Lu2Pt3PdGa2 (P3m1) | MACE-MPA-0 (machine-learned potential) | formation enthalpy: -1.1 eV/atom
MoBaH6 (R-3m) | r2SCAN (remark: doubtful: it relaxed to a cell whose proportions differ from the given one's by over 8%) | formation enthalpy: 0.1 eV/atom